{"compound": "orthorhombic BaPb4Se5 (barium lead selenide)", "space_group": "Immm, No. 71", "method": "GGA-PBEsol", "formation energy [eV/atom]": -0.84}